Simulation summary

HSE06 + SOC predicts that BaZnSi (P63/mmc) has a undoped Seebeck coefficient with scattering by density of states (300 K) of 9 μV/K, a undoped Seebeck coefficient with scattering by density of states (600 K) of 12 μV/K and a undoped Seebeck coefficient with scattering by density of states (900 K) of 12 μV/K.